Relaxed structures from a DFT study of a Si vacancy near the interface of HfSiO4 on Si(001)

They can include metastable forms and reference structures, such as a clean host or a free molecule. Learned potentials proposed many of the starting structures, and made any amorphous part.

A periodic cell (H4Hf19O88Si122), relaxed in HSE06:
233
Lattice="10.8885 0 0 0 10.8885 0 -1.2979 0.0441 32.6726" pbc="T T T"
O 1.22 3.938 0.146
O 3.599 6.828 0.132
O 9.245 1.417 0.22
Si 0.262 5.219 0.526
Si 4.821 5.78 0.492
Si 5.617 10.252 0.505
Si 8.109 2.499 0.683
Si 7.433 8.673 0.708
Si 10.357 0.342 0.752
Si 2.31 2.92 0.848
Si 2.543 7.92 0.779
Si 6.47 1.252 1.826
Si 9.338 4.178 1.785
Si 6.445 6.885 1.848
Si 3.827 9.533 1.904
Si 3.839 4.213 2.03
Si 9.197 9.58 1.969
Si 1.065 1.413 2.091
Si 1.118 6.705 2.15
Si 7.892 5.496 3.12
Si 5.177 2.701 3.222
Si 7.85 0.042 3.344
Si 10.608 2.847 3.337
Si 5.099 8.157 3.33
Si 10.583 8.176 3.294
Si 2.473 10.89 3.295
Si 2.503 5.457 3.563
Si 6.56 4.113 4.531
Si 9.244 1.444 4.641
Si 9.202 6.806 4.597
Si 3.798 1.385 4.657
Si 1.1 9.541 4.655
Si 6.477 9.532 4.657
Si 1.094 4.019 4.824
Si 3.808 6.94 4.853
Si 10.584 0.008 5.971
Si 5.182 0.068 6.018
Si 7.92 2.82 5.957
Si 5.188 5.429 5.978
Si 10.61 5.506 5.998
Si 7.827 8.139 5.96
Si 2.403 2.535 6.187
Si 2.473 8.406 6.212
Si 6.586 1.443 7.287
Si 3.809 4.057 7.321
Si 9.268 4.132 7.349
Si 1.075 6.888 7.344
Si 9.191 9.52 7.262
Si 6.508 6.802 7.359
Si 1.012 1.053 7.629
Si 3.857 9.903 7.66
Si 7.887 0.022 8.636
Si 2.447 5.472 8.626
Si -0.33 8.224 8.646
Si -0.305 2.703 8.715
Si 5.206 2.735 8.654
Si 7.891 5.465 8.728
Si 5.177 8.232 8.722
Si 3.891 1.1 9.681
Si 0.995 9.823 9.714
Si 9.152 1.408 10.047
Si 1.138 4.066 9.979
Si 9.279 6.832 10.034
Si 3.748 6.869 10.003
Si 6.489 4.12 10.056
Si 6.614 9.521 10.053
Si 2.54 2.575 11.147
Si 2.376 8.365 11.203
Si -0.348 0.022 11.311
Si 5.218 0.029 11.307
Si -0.21 5.467 11.322
Si 7.812 2.745 11.42
Si 5.105 5.497 11.366
Si 7.927 8.149 11.421
Si 1.114 1.363 12.54
Si 9.262 4.135 12.623
Si 3.826 9.582 12.621
Si 3.813 4.029 12.671
Si 6.484 6.821 12.732
Si 1.087 6.898 12.67
Si 6.468 1.366 12.801
Si 9.245 9.55 12.759
Si 2.449 0.047 13.934
Si -0.205 2.76 13.851
Si 7.858 5.404 14.004
Si 2.473 5.479 14.03
Si -0.302 8.173 14.104
Si 5.149 8.257 14.063
Si 7.838 10.861 14.141
Si 5.136 2.751 14.182
Si 9.321 1.446 15.202
Si 1.068 4.073 15.32
Si 1.17 9.562 15.33
Si 9.09 6.837 15.379
Si 3.855 6.857 15.444
Si 3.66 1.387 15.451
Si 6.609 4.066 15.518
Si 6.505 9.497 15.62
Si -0.127 0.193 16.508
Si -0.492 5.309 16.511
Si 5.625 5.879 16.63
Si 8.376 2.954 16.729
Si 2.001 2.462 16.812
Si 7.32 7.55 16.839
Si 2.74 8.515 16.758
Si 4.887 10.792 16.774
O 0.883 1.292 17.248
O 9.379 4.192 17.153
O 3.847 9.631 17.462
H 9.997 10.346 17.546
O 0.311 6.165 17.63
H 5.216 5.531 18.014
O 5.344 0.806 18.073
O 8.238 2.05 18.051
O 2.076 8.198 18.221
O 2.334 2.971 18.312
O 7.629 7.539 18.453
Hf 0.59 7.161 19.256
O 3.152 0.65 19.586
Si 4.784 1.003 19.572
O 9.919 8.557 19.736
O -0.321 0.45 19.796
Hf 8.834 1.727 19.919
Hf 3.199 9.42 19.853
Hf 1.525 2.114 19.955
O 9.809 5.888 19.979
O 4.153 7.737 20.032
O -0.115 3.263 20.131
O 5.087 2.451 20.196
O 4.346 5.057 20.24
O 7.497 0.403 20.279
O 1.955 6.26 20.277
Hf 8.239 7.296 20.327
O 1.274 9.221 20.281
O 8.33 3.64 20.418
O 5.197 10.545 20.446
Si -0.225 9.843 20.463
Si 9.715 4.394 20.695
Si 3.52 6.385 20.698
Si 4.254 3.626 20.987
O 2.714 3.18 21.057
O 7.587 8.992 21.24
Si 6.618 10.371 21.416
O 7.056 6.234 21.641
O 1.383 0.956 21.861
O 3.167 9.769 22.026
O -0.611 9.902 22.025
O 9.327 1.651 22.083
O 9.956 4.742 22.267
O 3.621 6.619 22.273
O 9.289 7.367 22.318
O 4.905 3.877 22.485
O 6.914 0.569 22.634
O 5.736 9.252 22.59
Si 2.656 0.298 22.69
O 3.811 1.36 22.928
Si 8.02 1.667 23.102
Si 9.66 6.045 23.192
Hf 7.346 8.009 23.168
Hf -0.193 0.386 23.284
O 7.344 3.109 23.349
Hf 6.561 5.041 23.313
Hf 4.132 8.206 23.326
O 5.737 6.968 23.873
O 8.254 5.906 24.03
O 2.091 7.984 24.026
O 1.832 10.887 24.067
Hf 4.558 2.691 24.197
O 0.045 6.193 24.151
O 8.903 0.989 24.332
O 7.859 9.126 24.648
Si 1.332 6.819 24.878
O -0.245 10.031 24.938
O 5.659 1.323 25.028
O 5.63 4.384 25.163
O 2.414 5.663 25.239
O 3.952 9.207 25.193
O 3.011 3.13 25.34
Hf 1.724 9.441 25.709
Hf 8.854 10.317 25.793
Si 2.522 4.39 26.233
O 0.938 7.691 26.181
Si 5.899 1.102 26.586
Si 4.499 9.279 26.723
O 7.43 0.666 26.922
O 9.816 1.167 26.978
O 1.075 4.261 26.971
O 5.622 8.174 27.099
O 5.034 10.747 27.09
Hf 5.708 4.425 27.214
O 1.198 10.66 27.183
O 5.635 2.499 27.317
O 8.978 9.177 27.415
O 3.592 4.61 27.462
O 3.141 9.113 27.565
Si 0.2 0.768 27.836
O 7.62 4.715 27.762
O 1.109 2.002 28.444
Si 5.787 7.644 28.646
Hf 8.399 1.082 28.687
O 5.181 6.134 28.672
Hf 0.59 4.088 28.812
O 9.559 3.199 28.9
Si 8.474 8.883 28.912
Si 8.636 4.585 29.011
O 7.375 7.681 29
O 3.492 0.822 29.133
O -0.933 5.593 29.108
O -0.591 0.272 29.196
O 7.843 10.255 29.479
Si 2.271 1.685 29.639
O 5.245 3.798 29.598
O 4.899 8.546 29.628
Hf 3.678 5.027 29.749
O 1.605 5.708 29.684
Hf 3.348 9.758 29.724
O 7.174 2.062 29.803
O -1.095 8.49 29.845
O 2.391 3.302 29.921
O 1.602 8.79 29.984
O 7.719 4.534 30.354
Si 6.552 3.379 30.462
Hf 0.158 7.001 30.451
O 1.522 0.7 30.691
Hf 0.17 10.099 30.788
O 3.946 5.365 31.648
O 3.846 10.253 31.625
O -0.946 6.087 31.793
O 6.138 3.171 32.002
H 6.563 8.311 32.014
O 0.393 8.409 32.112
O -1.069 10.764 32.103
H 1.784 2.303 32.446

A periodic cell (H4Hf19O88Si122, net moment 2 μB), relaxed in HSE06:
233
Lattice="10.8885 0 0 0 10.8885 0 -1.2979 0.0441 32.6726" pbc="T T T"
O 1.206 3.932 0.099
O 3.599 6.824 0.102
O 9.26 1.429 0.167
Si 0.256 5.218 0.479
Si 4.826 5.778 0.453
Si 5.623 10.25 0.468
Si 8.118 2.498 0.646
Si 10.351 0.342 0.718
Si 2.548 7.924 0.742
Si 7.423 8.661 0.657
Si 2.288 2.893 0.782
Si 6.496 1.242 1.783
Si 9.333 4.181 1.754
Si 6.448 6.878 1.818
Si 3.847 4.172 1.934
Si 3.84 9.531 1.869
Si 9.173 9.575 1.918
Si 1.047 1.412 2.062
Si 1.105 6.717 2.082
Si 7.891 5.492 3.104
Si 5.212 2.705 3.15
Si 10.542 8.158 3.225
Si 2.471 10.886 3.244
Si 7.85 0.033 3.323
Si 10.587 2.843 3.308
Si 5.118 8.159 3.299
Si 2.508 5.438 3.431
Si 6.574 4.097 4.517
Si 1.065 9.508 4.548
Si 3.829 1.407 4.554
Si 9.246 1.427 4.633
Si 9.185 6.811 4.588
Si 1.085 4.082 4.718
Si 3.821 6.859 4.737
Si 6.474 9.537 4.656
Si -0.232 0.013 5.934
Si 5.103 0.053 5.986
Si 2.474 2.674 6
Si 7.891 2.77 5.97
Si 5.218 5.444 5.956
Si 10.58 5.479 5.977
Si 2.398 8.246 6.013
Si 7.855 8.176 5.98
Si 6.518 1.4 7.303
Si 3.831 4.094 7.3
Si 1.051 6.84 7.324
Si 9.259 9.552 7.28
Si 1.302 1.134 7.355
Si 9.29 4.066 7.35
Si 6.485 6.851 7.362
Si 3.558 9.795 7.376
Si 7.887 0.018 8.63
Si 2.447 5.467 8.629
Si -0.157 2.613 8.677
Si 5.178 2.752 8.668
Si 7.895 5.459 8.723
Si -0.291 8.205 8.666
Si 5.028 8.307 8.685
Si 3.841 1.407 10.011
Si 9.237 1.357 10.01
Si 1.124 4.092 10.002
Si 3.76 6.834 10.027
Si 9.257 6.85 10.036
Si 1.055 9.514 10.046
Si 6.529 9.561 10.015
Si 6.516 4.096 10.058
Si -0.247 5.475 11.339
Si 5.179 0.042 11.361
Si 7.862 2.698 11.393
Si 2.507 2.768 11.363
Si 5.142 5.482 11.381
Si 2.415 8.174 11.414
Si 7.88 8.189 11.394
Si -0.305 10.886 11.36
Si 1.109 1.378 12.609
Si 9.252 4.115 12.638
Si 6.494 6.834 12.744
Si 3.833 9.56 12.695
Si 6.491 1.357 12.821
Si 3.837 4.125 12.802
Si 1.067 6.795 12.797
Si 9.227 9.553 12.776
Si -0.227 2.756 13.904
Si 2.448 0.043 13.98
Si 7.857 5.401 14.014
Si -0.325 8.163 14.129
Si 5.17 8.249 14.117
Si 5.161 2.752 14.212
Si 2.473 5.475 14.18
Si 7.843 10.858 14.186
Si 9.311 1.447 15.261
Si 1.058 4.037 15.391
Si 9.087 6.821 15.405
Si 1.153 9.554 15.358
Si 3.675 1.386 15.479
Si 6.612 4.076 15.547
Si 3.861 6.877 15.521
Si 6.518 9.492 15.667
Si -0.13 0.184 16.552
Si -0.497 5.303 16.553
Si 5.63 5.878 16.679
Si 8.363 2.964 16.77
Si 2.736 8.532 16.796
Si 4.894 10.793 16.806
Si 2.007 2.436 16.854
Si 7.327 7.543 16.868
O 9.367 4.199 17.207
O 0.906 1.254 17.302
O 3.837 9.651 17.499
H 9.992 10.332 17.583
O 0.307 6.181 17.653
O 5.347 0.814 18.099
O 8.212 2.057 18.086
H 5.246 5.514 18.065
O 2.347 2.963 18.344
O 2.07 8.213 18.255
O 7.64 7.535 18.479
Hf 0.585 7.168 19.285
O 3.153 0.652 19.616
Si 4.784 1.005 19.597
O -0.323 0.453 19.82
O 9.917 8.563 19.759
Hf 8.832 1.73 19.945
Hf 3.194 9.424 19.874
Hf 1.523 2.111 19.981
O 9.814 5.89 20.002
O -0.116 3.264 20.148
O 4.15 7.741 20.057
O 5.087 2.455 20.216
O 4.342 5.058 20.249
O 7.5 0.401 20.299
O 1.952 6.26 20.295
Hf 8.243 7.296 20.349
O 1.271 9.224 20.314
O 8.329 3.645 20.442
Si -0.228 9.847 20.489
O 5.199 10.546 20.465
Si 9.716 4.395 20.715
Si 3.517 6.385 20.714
Si 4.249 3.63 20.999
O 2.71 3.185 21.08
O 7.59 8.992 21.259
Si 6.619 10.369 21.433
O 7.055 6.235 21.655
O 1.384 0.957 21.879
O 3.166 9.769 22.044
O -0.617 9.908 22.049
O 9.327 1.657 22.1
O 9.958 4.741 22.288
O 3.617 6.607 22.29
O 9.29 7.367 22.338
O 4.906 3.883 22.494
O 5.736 9.25 22.602
Si 2.658 0.299 22.707
O 6.915 0.568 22.651
O 3.816 1.361 22.93
Si 8.018 1.668 23.117
Si 9.659 6.044 23.211
Hf 7.345 8.008 23.183
Hf -0.19 0.394 23.302
Hf 6.56 5.042 23.321
Hf 4.131 8.203 23.328
O 7.339 3.109 23.362
O 5.736 6.967 23.884
O 8.252 5.905 24.046
O 2.087 7.99 24.032
O 1.837 10.896 24.086
Hf 4.562 2.692 24.198
O 0.044 6.193 24.168
O 8.905 0.995 24.345
O 7.853 9.129 24.658
Si 1.335 6.821 24.884
O -0.243 10.032 24.949
O 5.663 1.321 25.023
O 5.625 4.386 25.163
O 2.424 5.666 25.23
O 3.959 9.214 25.18
O 3.008 3.127 25.333
Hf 1.73 9.439 25.719
Hf 8.854 10.319 25.796
Si 2.522 4.391 26.22
O 0.945 7.688 26.192
Si 5.903 1.104 26.581
Si 4.509 9.281 26.707
O 7.434 0.671 26.919
O -1.071 1.173 26.969
O 1.072 4.265 26.951
O 5.63 8.177 27.082
O 5.043 10.746 27.084
Hf 5.709 4.428 27.211
O 1.192 10.646 27.202
O 5.634 2.501 27.309
O 8.975 9.179 27.414
O 3.589 4.61 27.452
O 3.145 9.117 27.541
O 7.623 4.72 27.743
Si 0.198 0.773 27.831
O 1.115 2.009 28.42
Si 5.785 7.652 28.632
Hf 8.398 1.091 28.681
O 5.179 6.143 28.65
Hf 0.591 4.091 28.792
O 9.56 3.206 28.888
Si 8.467 8.891 28.91
Si 8.64 4.594 28.992
O 7.369 7.688 28.999
O 3.513 0.837 29.094
O -0.929 5.601 29.076
O -0.596 0.292 29.193
O 7.839 10.264 29.476
Si 2.288 1.69 29.604
O 5.25 3.811 29.568
O 4.891 8.556 29.604
Hf 3.676 5.036 29.718
O 1.609 5.71 29.658
Hf 3.341 9.774 29.694
O 7.172 2.074 29.79
O -1.097 8.499 29.832
O 2.396 3.304 29.902
O 1.602 8.785 29.947
O 7.721 4.547 30.334
Si 6.551 3.395 30.441
Hf 0.163 7.007 30.416
O 1.55 0.677 30.639
Hf 0.177 10.096 30.76
O 3.964 5.384 31.609
O 3.846 10.263 31.591
O -0.948 6.087 31.748
O 6.132 3.186 31.978
H 6.557 8.3 31.965
O 0.403 8.412 32.074
O -1.052 10.762 32.084
H 1.708 2.243 32.367

A periodic cell (H4Hf19O88Si122, charge -1, net moment 1 μB), relaxed in HSE06:
233
Lattice="10.8885 0 0 0 10.8885 0 -1.2979 0.0441 32.6726" pbc="T T T"
O 1.184 3.971 0.135
O 3.556 6.855 0.101
O 9.231 1.463 0.194
Si 0.233 5.258 0.514
Si 4.785 5.82 0.496
Si 5.582 10.282 0.504
Si 8.079 2.526 0.667
Si 7.384 8.701 0.718
Si 10.311 0.368 0.754
Si 2.524 7.965 0.77
Si 2.276 2.962 0.853
Si 6.438 1.284 1.804
Si 9.29 4.226 1.754
Si 6.387 6.934 1.883
Si 3.807 9.566 1.916
Si 3.806 4.26 2.031
Si 9.117 9.628 1.996
Si 1.033 1.434 2.079
Si 1.075 6.778 2.11
Si 7.852 5.532 3.117
Si 5.162 2.733 3.195
Si 2.445 0.031 3.3
Si 10.554 2.882 3.292
Si 10.529 8.215 3.275
Si 7.736 0.066 3.386
Si 5.064 8.216 3.389
Si 2.486 5.583 3.52
Si 6.531 4.14 4.527
Si 3.815 1.409 4.634
Si 9.175 1.478 4.601
Si 9.148 6.858 4.592
Si 1.067 9.539 4.636
Si 1.048 4.155 4.685
Si 6.336 9.62 4.805
Si 3.753 7.028 4.914
Si 10.567 0.069 5.883
Si 2.422 2.752 5.951
Si 7.859 2.812 5.964
Si 5.182 5.485 5.965
Si 10.541 5.51 5.963
Si 7.818 8.21 5.985
Si 4.906 0.052 6.251
Si 2.384 8.467 6.308
Si 1.18 1.249 7.252
Si 6.517 1.41 7.279
Si 3.826 4.09 7.293
Si 9.294 4.067 7.33
Si 1.034 6.84 7.305
Si 9.26 9.555 7.273
Si 6.564 6.775 7.361
Si 2.776 10.513 8.074
Si 7.892 0.02 8.607
Si -0.191 2.646 8.642
Si 2.443 5.46 8.607
Si 5.189 2.738 8.657
Si 7.94 5.408 8.717
Si 5.213 8.12 8.731
Si -0.294 8.184 8.661
Si 3.832 1.197 9.782
Si 1.247 9.514 9.823
Si 9.274 1.324 9.983
Si 1.155 4.052 9.974
Si 6.543 4.056 10.048
Si 3.798 6.77 10.019
Si 9.284 6.813 10.031
Si 6.592 9.521 10.006
Si 2.561 2.637 11.229
Si -0.185 10.827 11.232
Si -0.204 5.434 11.321
Si 2.446 8.148 11.349
Si 5.204 10.896 11.295
Si 7.9 2.655 11.375
Si 5.178 5.428 11.378
Si 7.929 8.151 11.395
Si 1.152 1.331 12.547
Si 9.286 4.08 12.614
Si 3.869 9.523 12.644
Si 3.868 4.016 12.727
Si 6.523 6.802 12.729
Si 9.331 9.519 12.706
Si 6.521 1.302 12.775
Si 1.12 6.764 12.753
Si -0.183 2.71 13.856
Si 2.488 10.894 13.935
Si 7.894 5.368 13.992
Si 2.521 5.408 14.109
Si -0.267 8.125 14.101
Si 5.197 8.221 14.088
Si 7.907 10.812 14.118
Si 5.2 2.692 14.18
Si 9.354 1.405 15.22
Si 1.097 3.999 15.346
Si 1.204 9.522 15.329
Si 9.13 6.791 15.379
Si 3.707 1.339 15.452
Si 6.646 4.033 15.512
Si 3.896 6.824 15.477
Si 6.565 9.459 15.625
Si -0.087 0.148 16.522
Si -0.456 5.263 16.517
Si 5.67 5.84 16.645
Si 8.402 2.924 16.729
Si 2.04 2.403 16.822
Si 7.364 7.51 16.839
Si 2.778 8.487 16.765
Si 4.933 10.754 16.781
O 9.41 4.156 17.171
O 0.935 1.226 17.288
O 3.887 9.6 17.487
O 0.341 6.127 17.641
H 10.036 10.297 17.555
H 5.283 5.486 18.034
O 5.372 0.783 18.081
O 8.249 2.028 18.058
O 2.103 8.18 18.232
O 2.37 2.939 18.317
O 7.664 7.507 18.46
Hf 0.607 7.141 19.253
O 3.172 0.628 19.592
Si 4.803 0.984 19.573
O 9.94 8.538 19.743
O -0.307 0.433 19.8
Hf 3.217 9.399 19.832
Hf 8.85 1.712 19.917
Hf 1.539 2.086 19.942
O 9.829 5.871 19.987
O -0.097 3.245 20.133
O 4.169 7.719 20.056
O 5.101 2.433 20.201
O 7.516 0.387 20.284
O 4.353 5.04 20.251
O 1.965 6.246 20.29
Hf 8.258 7.278 20.331
O 1.295 9.213 20.282
O 8.348 3.625 20.422
O 5.216 10.527 20.45
Si -0.206 9.826 20.466
Si 9.734 4.376 20.699
Si 3.53 6.368 20.714
Si 4.26 3.604 20.989
O 2.722 3.156 21.055
O 7.602 8.976 21.242
Si 6.634 10.356 21.418
O 7.066 6.219 21.647
O 1.393 0.938 21.858
O 3.183 9.757 22.03
O -0.595 9.885 22.028
O 9.342 1.639 22.084
O 9.973 4.725 22.273
O 3.626 6.597 22.29
O 9.299 7.351 22.325
O 4.911 3.861 22.488
O 6.926 0.56 22.635
O 5.752 9.241 22.592
Si 2.665 0.284 22.689
O 3.813 1.354 22.931
Si 8.032 1.66 23.099
Si 9.669 6.028 23.196
Hf 7.356 7.995 23.169
Hf -0.182 0.375 23.283
O 7.361 3.104 23.345
Hf 6.566 5.028 23.317
Hf 4.138 8.202 23.321
O 5.747 6.96 23.875
O 8.264 5.887 24.035
O 2.097 7.987 24.029
O 1.839 10.881 24.068
Hf 4.544 2.691 24.204
O 0.053 6.185 24.154
O 8.912 0.986 24.331
O 7.871 9.119 24.645
Si 1.336 6.823 24.878
O -0.242 10.028 24.94
O 5.649 1.321 25.024
O 5.623 4.376 25.162
O 2.421 5.668 25.235
O 3.969 9.217 25.176
O 2.992 3.131 25.34
Hf 1.732 9.443 25.718
Hf 8.857 10.317 25.791
Si 2.513 4.397 26.232
O 0.936 7.693 26.18
Si 5.895 1.104 26.583
Si 4.498 9.286 26.711
O 7.428 0.671 26.91
O 9.811 1.181 26.968
O 1.063 4.279 26.964
O 5.62 8.183 27.088
O 5.028 10.753 27.095
Hf 5.693 4.429 27.226
O 1.197 10.687 27.171
O 5.627 2.502 27.311
O 8.972 9.179 27.411
O 3.583 4.618 27.457
O 3.127 9.121 27.53
Si 0.195 0.788 27.831
O 7.607 4.731 27.756
O 1.095 2.027 28.444
Si 5.777 7.661 28.641
Hf 8.393 1.101 28.676
O 5.165 6.154 28.667
Hf 0.579 4.116 28.809
O 9.55 3.218 28.892
Si 8.465 8.898 28.911
Si 8.627 4.603 29.005
O 7.363 7.697 28.999
O 3.462 0.845 29.138
O -0.942 5.611 29.095
O -0.601 0.289 29.185
O 7.83 10.274 29.462
O 5.236 3.823 29.57
O 4.886 8.571 29.609
Si 2.247 1.713 29.651
O 1.6 5.738 29.668
Hf 3.335 9.782 29.727
O 7.159 2.084 29.777
Hf 3.664 5.055 29.759
O -1.108 8.513 29.844
O 2.376 3.331 29.922
O 1.584 8.835 29.959
O 7.707 4.549 30.345
Si 6.536 3.396 30.447
Hf 0.158 7.039 30.453
O 1.486 0.75 30.709
Hf 0.146 10.136 30.801
O 3.934 5.408 31.646
O 3.806 10.266 31.616
O -0.953 6.12 31.77
O 6.1 3.18 31.973
H 6.516 8.317 32.03
O 0.388 8.455 32.087
O -1.129 10.764 32.098
H 1.762 2.358 32.449

A periodic cell (H4Hf19O88Si122, charge -1, net moment 1 μB), relaxed in HSE06:
233
Lattice="10.8885 0 0 0 10.8885 0 -1.2979 0.0441 32.6726" pbc="T T T"
O 1.181 3.977 0.14
O 3.555 6.847 0.115
O 9.225 1.459 0.198
Si 0.225 5.262 0.515
Si 4.788 5.811 0.494
Si 5.584 10.282 0.501
Si 8.079 2.527 0.671
Si 7.391 8.702 0.712
Si 10.313 0.367 0.751
Si 2.269 2.953 0.839
Si 2.521 7.96 0.771
Si 6.434 1.288 1.807
Si 9.294 4.22 1.767
Si 6.401 6.924 1.866
Si 3.808 9.564 1.911
Si 3.805 4.238 2.017
Si 9.126 9.628 1.991
Si 1.03 1.435 2.079
Si 1.063 6.781 2.113
Si 7.856 5.53 3.125
Si 5.156 2.73 3.212
Si 2.443 0.031 3.294
Si 10.559 2.874 3.307
Si 10.528 8.224 3.291
Si 7.754 0.077 3.372
Si 5.075 8.203 3.364
Si 2.472 5.549 3.494
Si 6.53 4.142 4.538
Si 3.793 1.406 4.646
Si 9.187 1.472 4.619
Si 9.147 6.859 4.605
Si 1.071 9.556 4.647
Si 1.05 4.139 4.708
Si 6.377 9.6 4.758
Si 3.762 6.975 4.853
Si 10.571 0.066 5.928
Si 2.425 2.745 6.003
Si 7.859 2.815 5.969
Si 5.18 5.492 5.979
Si 10.549 5.52 5.973
Si 7.814 8.213 6
Si 4.979 0.048 6.181
Si 2.412 8.401 6.226
Si 1.046 1.376 7.307
Si 6.526 1.419 7.303
Si 3.832 4.102 7.319
Si 9.208 4.16 7.342
Si 1.04 6.849 7.325
Si 9.252 9.553 7.298
Si 6.451 6.889 7.387
Si 3.46 9.936 7.928
Si 7.886 0.02 8.634
Si 2.449 5.475 8.632
Si 5.198 2.75 8.679
Si -0.293 2.752 8.666
Si 7.853 5.506 8.729
Si -0.286 8.195 8.681
Si 5.058 8.288 8.763
Si 3.861 1.148 9.718
Si 1.309 9.522 9.756
Si 9.268 1.335 10.001
Si 1.151 4.064 9.985
Si 9.284 6.822 10.037
Si 6.595 9.524 10.05
Si 6.548 4.074 10.059
Si 3.798 6.781 10.059
Si 2.57 2.6 11.181
Si -0.149 10.819 11.191
Si 5.213 0.032 11.313
Si -0.204 5.444 11.333
Si 7.897 2.663 11.39
Si 5.179 5.428 11.393
Si 2.422 8.155 11.361
Si 7.941 8.153 11.411
Si 1.159 1.327 12.529
Si 9.289 4.085 12.622
Si 3.867 9.53 12.639
Si 3.854 4.003 12.709
Si 6.528 6.803 12.74
Si 9.345 9.538 12.694
Si 6.522 1.318 12.797
Si 1.111 6.774 12.771
Si -0.174 2.708 13.847
Si 2.488 10.899 13.934
Si 7.896 5.372 14.003
Si 2.516 5.402 14.105
Si -0.274 8.141 14.108
Si 5.195 8.229 14.086
Si 7.918 10.822 14.121
Si 5.19 2.705 14.186
Si 9.366 1.413 15.223
Si 1.096 3.996 15.347
Si 1.204 9.534 15.334
Si 9.13 6.801 15.385
Si 3.703 1.343 15.455
Si 6.641 4.04 15.519
Si 3.895 6.825 15.47
Si 6.568 9.466 15.621
Si -0.082 0.158 16.534
Si -0.456 5.266 16.516
Si 5.667 5.848 16.648
Si 8.402 2.93 16.727
Si 2.041 2.408 16.827
Si 7.36 7.517 16.84
Si 2.778 8.488 16.761
Si 4.934 10.757 16.778
O 9.404 4.165 17.173
O 0.937 1.233 17.314
O 3.889 9.599 17.486
O 0.346 6.125 17.641
H 10.034 10.303 17.56
H 5.276 5.498 18.036
O 5.372 0.784 18.08
O 8.252 2.031 18.055
O 2.106 8.18 18.23
O 2.378 2.949 18.32
O 7.659 7.513 18.463
Hf 0.607 7.142 19.25
O 3.171 0.628 19.589
Si 4.801 0.983 19.572
O 9.939 8.537 19.743
O -0.311 0.433 19.802
Hf 3.215 9.397 19.823
Hf 8.848 1.713 19.915
Hf 1.536 2.083 19.932
O 9.827 5.872 19.985
O -0.1 3.244 20.128
O 4.168 7.719 20.06
O 5.099 2.432 20.201
O 7.514 0.388 20.283
O 4.348 5.039 20.25
O 1.962 6.248 20.291
Hf 8.257 7.279 20.329
O 1.294 9.216 20.278
O 8.346 3.626 20.422
O 5.213 10.527 20.448
Si -0.207 9.826 20.465
Si 9.733 4.376 20.695
Si 3.526 6.367 20.714
Si 4.254 3.603 20.986
O 2.717 3.151 21.053
O 7.6 8.976 21.242
Si 6.632 10.357 21.416
O 7.064 6.219 21.646
O 1.389 0.937 21.857
O 3.18 9.755 22.029
O -0.596 9.883 22.027
O 9.339 1.639 22.084
O 9.973 4.725 22.27
O 3.622 6.595 22.291
O 9.297 7.351 22.326
O 4.906 3.86 22.485
O 6.923 0.559 22.634
O 5.749 9.24 22.591
Si 2.662 0.282 22.686
O 3.811 1.351 22.93
Si 8.028 1.659 23.098
Si 9.666 6.026 23.195
Hf 7.352 7.995 23.167
Hf -0.185 0.376 23.279
O 7.355 3.103 23.344
Hf 6.563 5.029 23.311
Hf 4.134 8.202 23.317
O 5.745 6.959 23.873
O 8.261 5.883 24.033
O 2.092 7.986 24.027
O 1.836 10.879 24.066
Hf 4.543 2.689 24.198
O 0.049 6.183 24.155
O 8.908 0.985 24.33
O 7.867 9.116 24.645
Si 1.333 6.822 24.877
O -0.244 10.028 24.939
O 5.65 1.323 25.023
O 5.621 4.376 25.161
O 2.419 5.668 25.235
O 3.963 9.213 25.176
O 2.992 3.13 25.338
Hf 1.727 9.443 25.714
Hf 8.854 10.317 25.787
Si 2.512 4.395 26.229
O 0.934 7.692 26.179
Si 5.893 1.104 26.581
Si 4.495 9.285 26.71
O 7.425 0.67 26.91
O 9.808 1.18 26.968
O 1.063 4.277 26.962
O 5.617 8.182 27.089
O 5.026 10.752 27.09
Hf 5.693 4.428 27.218
O 1.191 10.679 27.174
O 5.628 2.501 27.312
O 8.969 9.18 27.411
O 3.582 4.615 27.456
O 3.127 9.121 27.534
Si 0.191 0.784 27.83
O 7.606 4.729 27.753
O 1.094 2.023 28.439
Si 5.774 7.659 28.64
Hf 8.389 1.099 28.676
O 5.164 6.151 28.665
Hf 0.577 4.112 28.806
O 9.548 3.216 28.891
Si 8.461 8.897 28.91
Si 8.625 4.602 29.002
O 7.36 7.696 28.999
O 3.467 0.843 29.13
O -0.944 5.61 29.092
O -0.605 0.289 29.186
O 7.827 10.273 29.464
Si 2.25 1.708 29.642
O 5.234 3.819 29.575
O 4.882 8.566 29.61
O 1.596 5.732 29.669
Hf 3.331 9.78 29.723
O 7.16 2.082 29.783
Hf 3.664 5.05 29.753
O -1.112 8.512 29.843
O 2.376 3.325 29.917
O 1.582 8.827 29.959
O 7.706 4.55 30.343
Si 6.536 3.397 30.449
Hf 0.152 7.033 30.449
O 1.494 0.735 30.696
Hf 0.146 10.129 30.795
O 3.928 5.404 31.641
O 3.81 10.266 31.613
O -0.963 6.119 31.769
O 6.105 3.187 31.979
H 6.53 8.334 32.021
O 0.387 8.448 32.087
O -1.12 10.769 32.097
H 1.732 2.343 32.424
